Calculated properties

polar o-phase (Pca21) ZrO2 (011) film with 4 layers of metal ions and vacuum on both sides, polar axis c, bare, faces named by its polarization as cut | r²SCAN+rVV10 (remark: not checked against measurements; the film left that phase as it relaxed, and what it became depends on the search) | excess stress per surface in the direction of the 5.27 Å cell edge (positive values tensile) -2.11 N/m | excess stress per surface transverse to the 5.27 Å cell edge (positive values tensile) 6.47 N/m | excess shear stress abs(σ_12) per slab surface (axis 1 along the 5.27 Å lattice vector) 0.01 N/m
reaction 3/2 [RhCl(CO)2]2(g) + 11/4 Si2H6(g) → Rh3Si4(s) + 3/2 SiCl2(g) + 6 CO(g) + 33/4 H2(g) | r²SCAN+rVV10//rev-vdW-DF2 (remark: this method missed its lab check, putting depositions too far uphill) | reaction energy without zero-point or thermal corrections -0.85 eV | Gibbs reaction energy at 200 °C, all gases at 1 bar each -8.19 eV | Gibbs reaction energy at 300 °C, all gases at 1 bar each -9.57 eV | Gibbs reaction energy at 400 °C, all gases at 1 bar each -10.94 eV
isolated system of one neutral aluminum atom and one neutral cadmium atom, lowest electronic state found, relative to the separate atoms | scalar-relativistic ωB97M-V (remark: not checked against measurements) | potential energy of interaction with the atoms 1.8 Å apart 4.620 eV | potential energy of interaction with the atoms 2 Å apart 2.030 eV | potential energy of interaction with the atoms 2.2 Å apart 0.726 eV | potential energy of interaction with the atoms 2.4 Å apart 0.102 eV | potential energy of interaction with the atoms 2.6 Å apart -0.165 eV
pristine Cu(111), reaction HfCp(NMe2)3 → Hf(C5H5)(NMe2)2* + NMe2* (HfCp(NMe2)3 = (cyclopentadienyl)tris(dimethylamido)hafnium) at a full inhibitor layer of 1,2,4-triazole (bound by triazole → C2H2N3* + ½ H2; 5.4 per nm²), 1.48 nm² cell | rev-vdW-DF2//r²SCAN+rVV10 (remark: not checked against measurements; the inhibitors move aside, over an unknown barrier) | ΔE_r for forming the adsorbed products from the non-interacting reactants -0.61 eV
W substituting for Co at the Σ11 (113)[1-10] symmetric tilt grain boundary in fluorite CoSi2, one solute atom per 0.94 nm² | RPBE (remark: not checked against measurements; the fracture surfaces are metastable) | change in Griffith work of interfacial separation per solute atom (Rice-Wang, negative if embrittling), solute kept at the site where cleavage finds it 0.70 eV
the gas-phase dissociative ionization e⁻ + SiMe2(OSiH3) → SiMe(OSiH3) + CH3⁺ + 2 e⁻ | B2GP-PLYP-D3(BJ)//ωB97X-D3(BJ) (remark: not checked against measurements) | E_th (thermochemical, 0 K) 12.08 eV
interstitial O in amorphous InGaZnO4 of low density (5.53 g/cm³), at a site where it rests at charge 0 as a peroxide ion, with O bonded to Zn at 1.89 Å, In at 2.10 Å, and O bonded to Ga at 1.88 Å, Zn at 2.13 Å, Fermi level at the conduction band minimum, against ½O2 | DFT (r2SCAN) (remark: a learned potential made the glass; not checked against measurements, and a related check on crystals missed; a single hole may be bound too weakly; one site in one model; includes a lasting rearrangement of the glass) | E_f (q = -1) 0.36 eV
a-InGaO (In:Ga = 1:1), O atom (bonded to 1 In and 2 Ga; to 2 In and 2 Ga without the defect; 2.83 Å from the defect) at an O vacancy (charge 0; the missing O was bonded to 2 In and 1 Ga; nearest metals Ga at 1.5 Å, In at 1.7 Å, In at 2.7 Å, Ga at 3.1 Å and Ga at 3.2 Å) | DFT (r2SCAN) (remark: such values missed their lab check; a learned potential made the glass) | ¹⁷O quadrupole coupling C_Q (eQV_zz/h) 4.47 MHz | η_Q 0.09
Rh (Fm-3m), aluminum on a lattice site (Al_Rh), 108-site supercell | DFT (r2SCAN) | net Bader charge of aluminum 2.07 e | shortest aluminum-rhodium distance 2.68 Å | offset Δr(Al) from the lattice site 0.00 Å | CN(Al) 12 | defect relaxation volume -0.2 Å3 | mean diagonal elastic dipole component (P_11 + P_22 + P_33)/3 -0.4 eV
ordered Ge0.25Si0.75 (P-4m2), lanthanum on the silicon site (La_Si), an ordered alloy, on the 2g site with 2 Si + 2 Ge neighbours at a mean 2.38 Å | r²SCAN with HSE06 band edges (remark: this method missed its lab check) | upper limit of the stable charge-state range 1 e | lowest stable charge state -1 e
beta-Ga2O3, tantalum on the gallium site (Ta_Ga), octahedral Ga site, charge +2 | DFT (r2SCAN) | Ta–O distance (5th to 6th nearest O atoms) 2.08 Å | bond-stretching force constant k between Ta and its 5th through 6th closest O atoms 4.1 eV/Å²
SiCl2I adsorbed on the Si-terminated (10-11) surface of hexagonal MoSi2 | optB88-vdW//rev-vdW-DF2 (remark: the same calculation in rev-vdW-DF2 missed its lab check; the surface itself rearranges; some starts fell apart, so it may be short-lived) | formation energy relative to HCl(g), SiH4(g), HI(g) and H2(g) -3.41 eV
wurtzite-structure AlN with 16.7% of its cation sites occupied by B, (0001) film at +3% biaxial strain, one quasi-random Al40B8N48 cell | DFT (LDA) (remark: the same calculation in r2SCAN+rVV10 missed its lab check) | electronic dielectric constant in the basal plane 4.72 | optical dielectric constant along the c-axis 4.81
reaction Al(dmap)(CH3)2* → Al(CH3)2* + dmap* on Al-terminated θ-CuAl2(001), dmap: 1-dimethylamino-2-propoxide | optB88-vdW//rev-vdW-DF2 (remark: the same calculation in rev-vdW-DF2 missed its lab check) | activation energy (E_a) relative to the adsorbed reactant state 1.01 eV | E_TS relative to the gas-phase reactant -0.76 eV
ionizing electron–TaF5(C2H4) collision in the gas phase that yields the TaF5 cation, a neutral C2H4 fragment and 2 free electrons | B2GP-PLYP-D3(BJ)//ωB97X-D3(BJ) (remark: not checked against measurements) | E_th (thermochemical, 0 K) 13.85 eV
H/TiN(100) with 5.6 H atoms nm⁻² adsorbed on the originally clean surface, 0.71 nm² cell | r²SCAN+rVV10 (remark: a rebuilt layer, which a real surface needn't reach) | mean net atomic charge (Bader) of added H with 1 N neighbors 0.36 e | average H–N bond length of added H bonded to 1 N 1.019 Å